DFT results

- monoclinic Ba<sub>4</sub>H<sub>4</sub>Se<sub>4</sub>I<sub>3</sub>Br (space group Cm, No. 8): PBEsol+D3(BJ) (remark: doubtful: it includes the strain energy of another functional's geometry) enthalpy of mixing ΔH<sub>mix</sub> from the P63mc end members BaHSeI and BaHSeBr 4.504 meV atom⁻¹